We ran PW91 on Co substituting for Fe in TiFe (space group Pm-3m) (6.25% Co) and found that its density of states within about 0.4 eV of the Fermi energy is 0.458 states/eV per atom.